Calculated properties

Q: What does r²SCAN give for BaFe2V2O9 [Cmc21, no. 36]?
A: The maximum atom-resolved spin moment is 3.950 Bohr magnetons.

Task: estimate the PBE result for Co3ZnF8 [P2/m] (-3% uniaxial strain along [010]).
Answer: maximum atom-resolved spin moment 2.705 Bohr magnetons, energy difference ΔE with respect to the unstrained lattice 4.210 meV atom⁻¹ and applied uniaxial stress (σ > 0 for tension) -3.506 GPa

Task: estimate the PBE+U result for In2V2O3S3 [C2, no. 5] (AFM stacking of FM (100) layers).
Answer: maximum atom-resolved spin moment 1.819 Bohr magnetons

Task: estimate the PBE result for FeNiO2 [C2/m, no. 12] (+1% (100) biaxial strain).
Answer: maximum atom-resolved spin moment 3.348 Bohr magnetons, energy difference ΔE with respect to the unstrained lattice 0.787 meV atom⁻¹ and average in-plane stress (tensile positive) 1.546 GPa

Task: estimate the HSEsol result for CrZr4NbN6 [P-3m1, no. 164].
Answer: maximum atom-resolved spin moment 2.510 Bohr magnetons

Task: estimate the r²SCAN result for MgMn3Se4 [P-4m2, no. 115].
Answer: maximum atom-resolved spin moment 4.169 Bohr magnetons

Q: What does LDA give for CdMnSeTe [Cm, no. 8]?
A: The maximum atom-resolved spin moment is 4.173 Bohr magnetons.

Task: estimate the PBE result for MnGeO4 [Cmmm, no. 65] (applied [001]–[010] shear of +4.5%).
Answer: maximum atom-resolved spin moment 2.610 Bohr magnetons, energy difference ΔE with respect to the unstrained lattice 9.441 meV atom⁻¹ and tangential stress 6.957 GPa